Simulation summary

ordered CdSe₀.₅Te₀.₅ (space group Pmc2₁, orthorhombic), S-for-Se substitution, 1-in-8 replacement / PBEsol / substitution energy: -0.09 eV
NbMnPt₁₄ (space group P4/mmm, tetragonal), Pd-for-Pt substitution (site 1 of 5), 1-in-28 replacement / HSE06 (remark: doubtful) / substitution energy: -0.26 eV
La₆SnBi (space group P4/mmm, tetragonal), Mg-for-Sn substitution, 1-in-4 replacement / HSE06 / substitution energy: 2.06 eV
BaZnSn2 (space group C2/c), Au substituting for Zn, 1 in 8 / HSE06 / substitution energy: -0.50 eV
β-Lu₂Si₂O₇, Ni-for-Si substitution, 1-in-6 replacement / r2SCAN / substitution energy: 8.86 eV
WSi₇C₈ (space group Pm, monoclinic), N-for-C substitution (site 2 of 8), 1-in-16 replacement / MACE-MPA-0 (machine-learned potential) / substitution energy: -0.96 eV
ScHf₂Pt₂ (space group P4/mbm, tetragonal), Mg-for-Sc substitution, 1-in-6 replacement / optB88-vdW (remark: doubtful: it includes the strain energy of another functional's geometry) / substitution energy: 0.21 eV
hP12-WB₂ (space group P6₃/mmc, hexagonal), Au-for-W substitution, 1-in-16 replacement / r2SCAN+rVV10 / substitution energy: 4.02 eV
As₂SSe₂ (space group C2/m, monoclinic), Cl-for-Se substitution (3-fold site), 1-in-12 replacement / r2SCAN+D3(BJ) / substitution energy: -0.42 eV
bridgmanite (MgSiO₃), As-for-Mg substitution, 1-in-8 replacement / PBEsol / substitution energy: 7.43 eV
HfSn₄Se₁₀ (space group C2/m, monoclinic), As-for-Se substitution (site 4 of 5), 1-in-20 replacement / optB88-vdW (remark: doubtful: it includes the strain energy of another functional's geometry) / substitution energy: 1.37 eV
TaW₃S₇Te (space group P1, triclinic), Br-for-S substitution (site 3 of 7), 1-in-14 replacement / rVV10 / substitution energy: 0.24 eV